(CH₃)₂NNH₂* → N(CH₃)₂* + NH₂* on CH₂CHCH₂-precovered Ru(0001) (2.9 CH₂CHCH₂/nm²), supercell area of 1.02 nm²
functional: rev-vdW-DF2
N–N distance at the transition state (breaking bond): 1.83 Å
magnitude of the imaginary frequency at the transition state in the rigid-slab approximation: 415 cm^-1
transition-state net Bader charge of the adsorbate: -0.11 e
ΔE_ZPE‡ for the forward reaction: -0.09 eV